Calculations on hexagonal ClHOSr (P63mc) with r2SCAN yield a highest polar longitudinal frequency of 3768 cm-1.
With r2SCAN, we obtain for monoclinic MgO6P2 (C2/c) a highest polar longitudinal frequency of 1380 cm-1.
Calculations on AgHg2GaS4 (I-42m) with r2SCAN yield a highest polar longitudinal frequency of 347 cm-1.
Calculations on Ti3O3N2 (Cm) with r2SCAN yield a highest polar longitudinal frequency of 896 cm-1.
With r2SCAN, we obtain for K2SO4 (Pnma) a highest polar longitudinal frequency of 1189 cm-1.
With r2SCAN and HSE06, we obtain for Cs2TcF6 (P-3m1) a highest polar longitudinal frequency of 611 cm-1.
With r2SCAN+U and HSE06, we obtain for Fe(BF4)F (C2/c) (remark: has imaginary modes) a highest polar longitudinal frequency of 1152 cm-1.
With r2SCAN+U and HSE06, we obtain for rhombohedral F6NiZr (R-3) a highest polar longitudinal frequency of 653 cm-1.
Calculations on orthorhombic IrS2 (Pnma) with r2SCAN yield a highest polar longitudinal frequency of 478 cm-1.
Calculations on orthorhombic Ba2InTe5Y (Cmc21) with r2SCAN and r2SCAN+rVV10 yield a highest polar longitudinal frequency of 202 cm-1.
With r2SCAN, we obtain for monoclinic BiKP2S6 (P21) a highest polar longitudinal frequency of 678 cm-1.
Calculations on tetragonal AgCr2O8Sc (I-4m2) with r2SCAN yield a highest polar longitudinal frequency of 967 cm-1.